Calculated properties

## non-crystalline InGaZnO4, 24 In atoms, defect-free, quenched sample 3
LAK on r2SCAN geometries results
remark: such values missed their lab check, which had only other elements; a learned potential made the glass
avg. ¹¹⁵In QCC magnitude (C_Q, all sites): 200 MHz
average absolute ¹¹⁵In NQCC (C_Q) across the 12 sites bonded to 5 O atoms: 194 MHz
average absolute ¹¹⁵In NQCC (C_Q) across the 12 sites bonded to 6 O atoms: 205 MHz